amorphous 5:1:3 indium-gallium-zinc oxide, 11 O atoms (those within 4 Å of the defect) at an O vacancy (charge +2; the missing O was bonded to 3 In; nearest metals In at 2.1 Å, In at 2.4 Å, In at 2.5 Å, Ga at 3.1 Å and Zn at 3.5 Å) by r²SCAN (remark: not checked against measurements; a learned potential made the glass; without the cell's charged background, about 0.2 eV higher per unit of positive charge) => mean initial-state O 1s binding-energy shift (relative to the same atoms without the defect) 0.32 eV
reaction Cu(acac)2* + H* → Cu(acac)* + Hacac* on Al-terminated θ-CuAl2(001), Hacac: acetylacetone (enol), acac: acetylacetonate by harmonic transition-state theory on optB88-vdW//rev-vdW-DF2 (remark: the same calculation in rev-vdW-DF2 missed its lab check on barriers; a bond is so stretched that an adsorbate may be little more than its pieces; the barrier may be far too high, as the path may not begin at the reactant's lowest pose) => log10 of the forward rate constant in s⁻¹ (200 °C, per site at unit coverages) -10.0, log10 of the forward rate constant in s⁻¹ (300 °C, per site at unit coverages) -5.9, log10 of the forward rate constant in s⁻¹ (400 °C, per site at unit coverages) -3.0